Pb₅Bi₂S₈ (P3̄m1) by r²SCAN+rVV10 => formation energy from the elements -0.58 eV per atom
MnAl5 (C2/m) by r²SCAN => magnetic moment 0.00 Bohr magnetons per atom
C₁₅H₈O₂NF₃ (Cc), (101̄) facet by r²SCAN+rVV10 => surface energy σ 0.12 J m-2
half-Heusler MgCuBi (F-43m) by r²SCAN => calculated electronic band gap 0.00 eV
FeCo3 (Pm-3m), (221) surface by r²SCAN => E_vac − EF 4.67 eV
Ag₂CdSiTe₃Se (Cm) by r²SCAN => compression modulus 45 GPa
ScInTe₃ (C2/m) by r²SCANh => formation energy from the elements -0.94 eV per atom
CaRhBi₂ (P4/nmm), (101) facet by r²SCAN => E_vac − EF 4.11 eV
2H-YCuO2 (P63/mmc), (10-10) surface by r²SCAN => surface energy σ 0.87 J m-2
YSb₃Te₆ (P2₁/m) by GW (G0W0@HSE06) => calculated electronic band gap 0.87 eV
Cs₃AlTe₃ (P2₁/c) by diffusion Monte Carlo on cohesion (with LDA's fixed nodes) => diffusion Monte Carlo cohesive energy 3.11 eV per atom
Ba2Cu2O3 (C2/m), (110) surface by r²SCAN => surface energy σ 0.54 J m-2
TiV₂C₃ (C2/m) by r²SCAN+Gutzwiller => quasiparticle mass renormalisation m*/m_DFT within the Gutzwiller approximation (GA) 1.08, γ per f.u. (Gutzwiller) 6.9 mJ/(mol K²), √⟨m_z²⟩ on the most magnetic site (DFT+Gutzwiller) 1.677 Bohr magnetons
Cu₂InGaS₄ (I4̄2m) by HSE => calculated Eg (direct) 1.47 eV
Zr8Bi (Cmcm), (001) surface by r²SCAN => E_vac − EF 3.99 eV
PbMgO₃ (R3c), (0001) facet by r²SCAN (remark: may be polar) => surface energy σ 1.52 J m-2
AgHg₂GaSe₄ (I4̄2m), (101) facet by r²SCAN+rVV10 (remark: perhaps lowered by a distortion) => surface energy σ 0.36 J m-2
SrGdNiO4 (I4mm) by r²SCAN (remark: the magnetic order is undecided) => magnetic moment 0.00 Bohr magnetons per atom
β-Li₂TiO₃ (C2/c) by r²SCAN => magnetic moment 0.00 Bohr magnetons per atom
Co₂Al (P4/mmm), (102) facet by r²SCAN => E_vac − EF 4.51 eV
Sm₄AlSe₂ (Cmcm) by r²SCAN+rVV10 (remark: 4f moments left out) => highest magnetic moment on any atom 0.07 Bohr magnetons, saturation magnetization 0.00 T, modulus of the electron spin polarization P(EF) 0.00 %
HgCd₄S₅ (R3m) by the RPA on a reaction (on r²SCAN's orbitals) => RPA-calculated energy change on liberating solid sulfur 0.35 eV per S atom
BiMgO₃ (R3), (21̄1̄3) facet by r²SCAN (remark: may be polar) => surface energy σ 0.66 J m-2
RbInTe₂ (I4/mcm) by the Wannier-Mott model (on r²SCAN's masses and permittivity) (remark: by the Wannier-Mott model) => calculated Eb of the optical-gap exciton 0.10 eV